Relaxed structures from a DFT study of the etch step SF4(g) → F (on 1 Sn) + SF3 (on 1 O) (SF4 breaking its S-F bond) on bare rutile SnO2(110)

They can include metastable forms, forms that only their symmetry keeps from distorting, and reference structures, such as a clean host or a free molecule. Many lattices were held, and may come from another functional. Learned potentials proposed many of the starting structures, and made any amorphous part.

A slab (4 F, 96 O, 1 S and 48 Sn atoms), relaxed in r2SCAN+rVV10 with the first 72 atoms held:
149
Lattice="11.7086 0 0 4.0184 10.9974 0 0 0 30" pbc="T T F"
O 7.163 0.916 6
O 9.784 2.749 6
O 12.405 4.582 6
O 3.318 6.415 6
O 5.939 8.248 6
O 8.56 10.081 6
Sn 5.852 0 7.164
Sn 8.473 1.833 7.164
Sn 11.095 3.666 7.164
Sn 13.716 5.498 7.164
Sn 4.628 7.331 7.164
Sn 7.25 9.164 7.164
O 9.682 0.104 7.285
O 4.644 1.728 7.286
O 12.303 1.937 7.285
O 7.265 3.561 7.286
O 3.216 3.77 7.285
O 9.886 5.394 7.286
O 5.837 5.603 7.285
O 12.507 7.226 7.286
O 8.458 7.436 7.285
O 3.42 9.059 7.286
O 11.079 9.269 7.285
O 6.041 10.892 7.286
Sn 11.706 0 7.57
Sn 2.619 1.833 7.57
Sn 5.24 3.666 7.57
Sn 7.861 5.498 7.57
Sn 10.482 7.331 7.57
Sn 13.104 9.164 7.57
O 7.163 0.916 8.616
O 9.784 2.749 8.616
O 12.405 4.582 8.616
O 3.318 6.415 8.616
O 5.939 8.248 8.616
O 8.56 10.08 8.616
O 11.706 0 9.556
O 2.619 1.833 9.556
O 5.24 3.666 9.556
O 7.861 5.499 9.556
O 10.482 7.332 9.556
O 13.103 9.165 9.556
Sn 7.163 0.916 10.634
Sn 9.784 2.749 10.634
Sn 12.405 4.582 10.634
Sn 3.317 6.415 10.634
Sn 5.939 8.248 10.634
Sn 8.56 10.081 10.634
O 9.226 0.756 10.745
O 5.099 1.077 10.744
O 11.847 2.589 10.745
O 7.72 2.91 10.744
O 2.76 4.421 10.745
O 10.341 4.743 10.744
O 5.381 6.254 10.745
O 12.962 6.576 10.744
O 8.002 8.087 10.745
O 3.875 8.409 10.744
O 10.623 9.92 10.745
O 6.496 10.242 10.744
Sn 1.308 0.916 10.898
Sn 3.929 2.749 10.898
Sn 6.551 4.582 10.898
Sn 9.172 6.415 10.898
Sn 11.793 8.248 10.898
Sn 14.414 10.081 10.898
O 11.706 0 12.166
O 2.619 1.833 12.166
O 5.24 3.666 12.166
O 7.861 5.498 12.166
O 10.482 7.331 12.166
O 13.104 9.164 12.166
O 7.193 0.92 12.729
O 9.792 2.737 12.749
O 12.39 4.556 12.73
O 3.315 6.422 12.719
O 5.934 8.254 12.724
O 8.555 10.084 12.719
Sn 5.859 0.004 13.974
Sn 13.709 5.492 13.976
Sn 4.628 7.328 13.994
Sn 7.253 9.162 13.993
O 4.686 1.674 14.125
Sn 8.489 1.843 14.055
Sn 11.079 3.655 14.055
O 3.18 3.827 14.139
O 5.795 5.661 14.143
O 12.543 7.167 14.122
O 8.419 7.495 14.144
O 11.037 9.322 14.138
O 9.654 0.15 14.192
Sn 2.629 1.835 14.239
O 12.27 1.981 14.187
O 7.302 3.51 14.155
O 9.922 5.342 14.156
O 3.461 9.006 14.161
Sn 13.097 9.155 14.233
O 6.078 10.835 14.155
Sn 5.243 3.665 14.258
Sn 7.862 5.498 14.261
Sn 10.483 7.329 14.261
Sn 4.021 10.994 14.25
O 7.136 0.905 15.328
O 12.423 4.604 15.333
O 3.311 6.421 15.337
O 5.938 8.25 15.34
O 8.556 10.089 15.338
O 9.781 2.756 15.423
O 2.683 1.813 16.257
O 5.226 3.677 16.281
O 7.841 5.531 16.282
O 10.484 7.346 16.286
O 13.094 9.086 16.25
O 4.061 10.949 16.311
Sn 7.16 0.911 17.313
Sn 12.412 4.584 17.32
Sn 3.319 6.416 17.325
Sn 5.952 8.231 17.323
Sn 8.556 10.084 17.326
O 9.177 0.748 17.458
O 11.87 2.631 17.483
Sn 9.784 2.746 17.51
Sn 1.353 0.959 17.642
O 5.132 1.015 17.635
O 7.718 2.834 17.55
O 2.727 4.475 17.61
O 10.414 4.716 17.563
O 5.336 6.311 17.63
O 13.013 6.527 17.648
O 7.968 8.151 17.625
O 3.921 8.375 17.631
O 10.585 9.97 17.614
Sn 14.363 10.051 17.595
O 6.509 10.186 17.646
Sn 3.947 2.758 17.743
Sn 6.563 4.567 17.735
Sn 9.187 6.402 17.735
Sn 11.782 8.24 17.756
O 11.641 0.051 18.895
O 2.619 1.817 18.893
O 5.233 3.687 18.918
O 7.868 5.494 18.9
O 10.467 7.35 18.925
O 13.129 9.192 18.888
F 9.875 2.562 19.466
S 10.892 0.513 20.555
F 12.028 1.564 20.648
F 3.977 10.295 21.164
F 10.394 0.95 22.044

A slab (4 F, 96 O, 1 S and 48 Sn atoms), relaxed in r2SCAN+rVV10 with the first 72 atoms held:
149
Lattice="11.7086 0 0 4.0184 10.9974 0 0 0 30" pbc="T T F"
O 7.163 0.916 6
O 9.784 2.749 6
O 12.405 4.582 6
O 3.318 6.415 6
O 5.939 8.248 6
O 8.56 10.081 6
Sn 5.852 0 7.164
Sn 8.473 1.833 7.164
Sn 11.095 3.666 7.164
Sn 13.716 5.498 7.164
Sn 4.628 7.331 7.164
Sn 7.25 9.164 7.164
O 9.682 0.104 7.285
O 4.644 1.728 7.286
O 12.303 1.937 7.285
O 7.265 3.561 7.286
O 3.216 3.77 7.285
O 9.886 5.394 7.286
O 5.837 5.603 7.285
O 12.507 7.226 7.286
O 8.458 7.436 7.285
O 3.42 9.059 7.286
O 11.079 9.269 7.285
O 6.041 10.892 7.286
Sn 11.706 0 7.57
Sn 2.619 1.833 7.57
Sn 5.24 3.666 7.57
Sn 7.861 5.498 7.57
Sn 10.482 7.331 7.57
Sn 13.104 9.164 7.57
O 7.163 0.916 8.616
O 9.784 2.749 8.616
O 12.405 4.582 8.616
O 3.318 6.415 8.616
O 5.939 8.248 8.616
O 8.56 10.08 8.616
O 11.706 0 9.556
O 2.619 1.833 9.556
O 5.24 3.666 9.556
O 7.861 5.499 9.556
O 10.482 7.332 9.556
O 13.103 9.165 9.556
Sn 7.163 0.916 10.634
Sn 9.784 2.749 10.634
Sn 12.405 4.582 10.634
Sn 3.317 6.415 10.634
Sn 5.939 8.248 10.634
Sn 8.56 10.081 10.634
O 9.226 0.756 10.745
O 5.099 1.077 10.744
O 11.847 2.589 10.745
O 7.72 2.91 10.744
O 2.76 4.421 10.745
O 10.341 4.743 10.744
O 5.381 6.254 10.745
O 12.962 6.576 10.744
O 8.002 8.087 10.745
O 3.875 8.409 10.744
O 10.623 9.92 10.745
O 6.496 10.242 10.744
Sn 1.308 0.916 10.898
Sn 3.929 2.749 10.898
Sn 6.551 4.582 10.898
Sn 9.172 6.415 10.898
Sn 11.793 8.248 10.898
Sn 14.414 10.081 10.898
O 11.706 0 12.166
O 2.619 1.833 12.166
O 5.24 3.666 12.166
O 7.861 5.498 12.166
O 10.482 7.331 12.166
O 13.104 9.164 12.166
O 9.751 2.746 12.73
O 12.408 4.58 12.719
O 3.321 6.411 12.724
O 5.939 8.243 12.72
O 8.574 10.11 12.731
O 7.153 0.93 12.751
Sn 11.086 3.663 13.975
Sn 13.71 5.502 13.993
Sn 4.626 7.337 13.994
Sn 7.254 9.173 13.975
Sn 5.867 0.013 14.058
Sn 8.456 1.824 14.058
O 12.259 1.993 14.124
O 9.927 5.343 14.14
O 12.545 7.17 14.147
O 8.421 7.498 14.121
O 3.46 9.004 14.146
O 6.075 10.838 14.142
O 9.644 0.157 14.156
O 4.676 1.687 14.188
Sn 2.607 1.833 14.24
O 7.291 3.518 14.195
Sn 5.234 3.67 14.25
O 3.177 3.83 14.154
Sn 7.867 5.511 14.233
O 5.794 5.659 14.162
O 11.042 9.322 14.156
Sn 11.702 0.003 14.259
Sn 10.481 7.336 14.261
Sn 13.102 9.167 14.261
O 9.811 2.761 15.329
O 12.407 4.575 15.339
O 3.317 6.414 15.34
O 5.945 8.244 15.338
O 8.541 10.06 15.333
O 7.165 0.911 15.427
O 7.873 5.582 16.249
O 2.55 1.854 16.257
O 5.195 3.715 16.31
O 10.48 7.32 16.288
O 13.123 9.134 16.283
O 4.028 10.989 16.283
Sn 9.787 2.758 17.315
Sn 12.408 4.581 17.327
Sn 3.304 6.434 17.324
Sn 5.937 8.249 17.326
Sn 8.552 10.082 17.32
Sn 7.16 0.924 17.519
O 5.074 1.037 17.48
O 7.769 2.922 17.453
O 9.226 0.835 17.556
Sn 3.881 2.708 17.637
O 11.814 2.652 17.638
O 2.747 4.479 17.644
Sn 6.604 4.615 17.589
O 10.38 4.696 17.62
O 5.335 6.289 17.629
O 12.997 6.513 17.632
O 3.92 8.354 17.634
O 10.548 9.95 17.572
O 6.528 10.19 17.615
Sn 1.288 0.908 17.749
O 7.951 8.139 17.651
Sn 11.777 8.264 17.737
Sn 14.401 10.099 17.734
Sn 9.182 6.427 17.761
O 2.618 1.852 18.893
O 5.301 3.622 18.89
O 7.832 5.474 18.888
O 10.498 7.318 18.929
O 13.097 9.17 18.9
O 4.021 10.976 18.922
F 7.063 1.126 19.469
S 6.004 3.218 20.567
F 4.884 2.149 20.663
F 5.201 4.446 21.117
F 6.46 2.842 22.088
